Calculated properties

## HgMg3S2Te2 (space group P3m1)
SevenNet-l3i5 (machine-learned potential) results
Hill shear modulus: 14.59 GPa
Young's modulus E in the Hill approximation: 39.00 GPa
C11: 60.40 GPa
C12: 33.38 GPa
C13: 26.21 GPa
C33: 65.91 GPa

## In2AlNSb2 (space group P3m1)
PET-MAD-S 1.6 (machine-learned potential) results
Hill shear modulus: 21.10 GPa
Young's modulus E in the Hill approximation: 56.34 GPa
C11: 79.34 GPa
C12: 42.86 GPa
C13: 38.97 GPa
C33: 118.6 GPa

## CsAlC2O6 (space group R-3)
PET-OMat-S (machine-learned potential) results
Hill shear modulus: 29.91 GPa
Young's modulus E in the Hill approximation: 76.68 GPa
C11: 154.2 GPa
C12: 26.57 GPa
C13: 34.05 GPa
C33: 66.25 GPa

## LaCuZnAl2 (space group I-4m2)
PET-MAD-S 1.6 (machine-learned potential) results
Hill shear modulus: 22.74 GPa
Young's modulus E in the Hill approximation: 62.58 GPa
C11: 149.2 GPa
C12: 29.32 GPa
C13: 70.37 GPa
C33: 119.7 GPa

## AgCuIn2SeSTe2 (space group P1)
PBEsol results
Hill shear modulus: 17.65 GPa
Young's modulus E in the Hill approximation: 47.73 GPa
largest normal-mode wavenumber at the simulation cell's Brillouin-zone center: 285.1 cm-1
enthalpy of mixing ΔH_mix from the C2 end members AgCuIn2Se2Te2 and AgCuIn2S2Te2: -1.217 meV/atom
Poisson's ratio (Voigt–Reuss–Hill average): 0.352
longitudinal wave speed c_L in a polycrystal: 3.646 km/s

## LuSc3O6 (space group R3)
PBEsol results
Hill shear modulus: 80.83 GPa
Young's modulus E in the Hill approximation: 210.6 GPa
C11: 315.2 GPa
C12: 155.5 GPa
C13: 113.0 GPa

## MnCuAl (space group P4/nmm)
MACE-MPA-0 (machine-learned potential) results
Hill shear modulus: 69.50 GPa
Young's modulus E in the Hill approximation: 181.1 GPa
C11: 211.1 GPa
C12: 95.86 GPa
C13: 145.1 GPa
C33: 195.9 GPa

## Hf3ZrCN3 (space group P3m1)
PET-OMat-S (machine-learned potential) results
Hill shear modulus: 142.5 GPa
Young's modulus E in the Hill approximation: 355.2 GPa
C11: 448.9 GPa
C12: 143.3 GPa
C13: 100.7 GPa
C33: 510.5 GPa

## In4GaN5 (space group Imm2)
PET-OMAD-S+D3(BJ) (machine-learned potential) results
Hill shear modulus: 55.99 GPa
Young's modulus E in the Hill approximation: 148.8 GPa
Poisson's ratio (Voigt–Reuss–Hill average): 0.329
H_V (empirical estimate): 8.455 GPa
longitudinal wave speed c_L in a polycrystal: 5.628 km/s
transverse elastic wave velocity in the polycrystal: 2.842 km/s

## MgInGa4S8 (space group F-43m)
MACE-MPA-0 (machine-learned potential) results
Hill shear modulus: 24.37 GPa
Young's modulus E in the Hill approximation: 65.90 GPa
C11: 88.33 GPa
C12: 66.97 GPa
C44: 41.92 GPa
Poisson's ratio (Voigt–Reuss–Hill average): 0.352

## Sc2InY2N5 (space group I4mm)
PET-OMAD-S (machine-learned potential) results
Hill shear modulus: 113.7 GPa
Young's modulus E in the Hill approximation: 278.8 GPa
C11: 331.9 GPa
C12: 79.06 GPa
C13: 104.9 GPa
C33: 287.6 GPa

## TiNbF6 (space group Fm-3m)
SevenNet-l3i5 (machine-learned potential) results
Hill shear modulus: 25.47 GPa
Young's modulus E in the Hill approximation: 70.60 GPa
C11: 229.6 GPa
C12: 40.21 GPa
C44: 5.94 GPa
Poisson's ratio (Voigt–Reuss–Hill average): 0.386

## RbKO (space group R-3m)
PBEsol results
Hill shear modulus: 11.28 GPa
Young's modulus E in the Hill approximation: 29.87 GPa
C11: 44.91 GPa
C12: 18.53 GPa
C13: 24.94 GPa

## Mg2Zn3O5 (space group Imm2)
PET-OMAD-S (machine-learned potential) results
Hill shear modulus: 41.81 GPa
Young's modulus E in the Hill approximation: 113.4 GPa
Poisson's ratio (Voigt–Reuss–Hill average): 0.356
longitudinal wave speed c_L in a polycrystal: 6.421 km/s
transverse elastic wave velocity in the polycrystal: 3.032 km/s
Debye temperature from elastic constants: 445.5 K

## Ca2ZrPbO6 (space group R3)
PBEsol results
Hill shear modulus: 61.75 GPa
Young's modulus E in the Hill approximation: 160.9 GPa
C11: 243.7 GPa
C12: 117.5 GPa
C13: 89.51 GPa
C33: 173.3 GPa

## Mg2NbCu3 (space group P4/mmm)
MACE-MPA-0 (machine-learned potential) results
Hill shear modulus: 33.07 GPa
Young's modulus E in the Hill approximation: 87.49 GPa
C11: 108.2 GPa
C12: 61.25 GPa
C13: 77.53 GPa
C33: 92.41 GPa